First-principles data

At the r2SCAN level, the (331) MnFe2Co surface (F-43m, #216) shows a surface energy of 2.31 J/m2.